DFT results

[HSE06+rVV10 on r²SCAN+rVV10 geometries] single Ti adatom on a free-standing pristine 1T-ZrS2 monolayer, relaxed adsorbed position, 48 atoms per periodic cell of the sheet: E_HOMO vs. vacuum level on the side with the atom = -5.04 eV, lowest unoccupied eigenvalue aligned to the electrostatic vacuum potential on the atom's side = -4.61 eV
[HSE06+rVV10 on r²SCAN+rVV10 geometries] free-standing monolayer 1T-PtS2 with one S vacancy in the upper face, periodically repeated sheet, 47 atoms in the repeat unit: highest filled level relative to the vacuum (upper face) = -6.51 eV, lowest empty level relative to the vacuum (upper face) = -4.86 eV